Computed values

When an O atom (bonded to 1 In, 1 Ga and 1 Zn at 1.85 to 2.07 Å) in InGaZnO4 in the amorphous state (pristine structure from quench run 4) is calculated with LAK on r2SCAN geometries (remark: such values missed their lab check; a learned potential made the glass), the quadrupole coupling C_Q of ¹⁷O is -3.75 MHz.